Simulation summary

Crystal  Space group  Case  Functional  Remark  Energy of substitution [eV]
Ti₃AlN₂  P6₃/mmc  Bi_Ti defect (6-fold site), 1 of 24 replaced  GGA-PBEsol  -  10.00
Ti₃InS₆  R-3  Sc_In defect, 1 of 4 replaced  PET-OMat-S (machine-learned potential)  -  -2.14
Cr₃Ge  Pm-3n  Ga_Ge defect, 1 of 8 replaced  HSE  doubtful: it includes the strain energy of another functional's geometry  0.40
MgCd₆Te₇  Cm  Sb_Cd defect (site 3 of 3), 1 of 12 replaced  r²SCAN  -  2.43
Cu₂PS₄  I-42m  Sb_P defect, 1 of 8 replaced  MS0  doubtful: it includes the strain energy of another functional's geometry  1.25
zircon-type LuVO4  I41/amd  W substituting for Lu, 1 in 6  HSE  -  7.46
TaZn₂Al₅  C2/m  vanadium atom occupying a tantalum lattice site, 1 of 4 replaced  r2SCAN+D3(BJ)  doubtful: it includes the strain energy of another functional's geometry  0.19
FeGa₅  I4/mcm  Co_Fe defect, 1 of 8 replaced  BEEF-vdW  doubtful: it includes the strain energy of another functional's geometry  -0.33
Pd₂P₂O₇  C2/c  Au_Pd defect (site 2 of 2), 1 of 8 replaced  GGA-PBEsol  -  1.12
CdZn₃Si₂O₈  Imm2  Ge_Si defect, 1 of 4 replaced  r²SCAN  -  2.75
GeAs₂Te₄  R-3m  Sb_Ge defect, 1 of 4 replaced  HSE  doubtful: it includes the strain energy of another functional's geometry  0.54
stibioclaudetite (SbAsO₃)  -  Si_Sb defect, 1 of 8 replaced  MACE-MPA-0+D3(BJ) (machine-learned potential)  -  -1.31
α-SnO  -  B_Sn defect, 1 of 16 replaced  r2SCAN+D3(BJ)  -  0.08
Cs₃H₂Br  P-3m1  Ba_Cs defect (next to 6 H), 1 of 12 replaced  AM05  doubtful: it includes the strain energy of another functional's geometry  0.41
Hf₅Ru₃  P4/mmm  Au_Ru defect (site 1 of 2), 1 of 12 replaced  r2SCAN+SOC  doubtful: it includes the strain energy of another functional's geometry  0.56
MgScIrNi  F-43m  Fe_Ir defect, 1 of 8 replaced  r²SCAN  -  2.84
ScAuSnS₂Se  Cmcm  Br_Se defect, 1 of 6 replaced  GGA-PBEsol  doubtful  -0.18
GaAl₃Sb₄  Cc  Cd_Al defect (site 1 of 3), 1 of 12 replaced  BLYP  doubtful: it includes the strain energy of another functional's geometry  0.98
LaCoIn₅  P4/mmm  Zr_La defect, 1 of 4 replaced  r²SCAN  -  1.18
Ti₂Mo₃Si₄  P2₁/c  Ge_Si defect (next to 4 Mo, 1 Si and 4 Ti), 1 of 16 replaced  HSE  -  0.59
CoI₂O₆  P2₁  S_O defect (site 1 of 6), 1 of 24 replaced  GGA-PBEsol  -  2.23
K2LiCrF6  Fm-3m  Ti substituting for Cr, 1 in 4  OFR2  doubtful: it includes the strain energy of another functional's geometry  -1.91
Pd13B2  P-1  Ga substituting for B, 1 in 4  HSE  -  1.02
Na₂AcBiSe₄  P2/m  Ba_Ac defect, 1 of 4 replaced  HSE  doubtful: it includes the strain energy of another functional's geometry  2.57
CoZnSb  F-43m  Pb_Sb defect, 1 of 8 replaced  GGA-PBEsol  -  1.06
In₃GaSb₄  Cm  Sn_Sb defect (site 6 of 8), 1 of 24 replaced  LDA  doubtful: it includes the strain energy of another functional's geometry  0.66
TiNiAl₅  P4/mmm  Pt_Ni defect, 1 of 4 replaced  r²SCAN  -  -0.91
Mg₂ScWO₆  R3  Sr_Mg defect (site 2 of 2), 1 of 8 replaced  r2SCAN-L  doubtful: it includes the strain energy of another functional's geometry  0.57
D011 NiAl₃  -  Pt_Ni defect, 1 of 8 replaced  MS1  doubtful: it includes the strain energy of another functional's geometry  -1.13
Zr₂IrP  P-1  Nb_Zr defect (next to 3 Ir and 4 P), 1 of 16 replaced  HSE  -  0.96
Y₂RuNi₃P₄  P-4m2  S_P defect (site 2 of 3), 1 of 16 replaced  r²SCAN  -  0.39
Au₁₄ZnIn  P4/mmm  Ag_Au defect (site 2 of 5), 1 of 28 replaced  r2SCAN+SOC  doubtful: it includes the strain energy of another functional's geometry  -0.23